Q: What does DFT (r2SCAN) give for titanium disilicide [Fddd] (C54 phase, b < a < c, (001)[110] shear, all other stress components relaxed) (remark: not checked against measurements)?
A: The engineering shear strain at the peak stress is 23.6 %.